DFT results

Within r²SCAN+rVV10, the reaction HfCp(NMe2)3 → Hf(C5H5)(NMe2)2* + NMe2* (HfCp(NMe2)3 = (cyclopentadienyl)tris(dimethylamido)hafnium) at a full inhibitor layer of ethanol (bound by EtOH → C2H5O* + ½ H2; 6.7 per nm²), less one molecule per cell, on clean W(110) (cell footprint 1.48 nm²) (remark: an unconfirmed saddle; the reference layer relaxed to a lower form) is found to have a Bader charge of the reacting W atom at the transition state of 0.71 e, a Bader charge of the reacting Hf atom at the transition state of 2.20 e and a Bader charge of the reacting N atom at the transition state of -1.18 e.